Calculated properties

Formula  Space group  Theory  net magnetic moment μ [μB/atom]
CoPtAl2  P21  r²SCAN+rVV10  0.3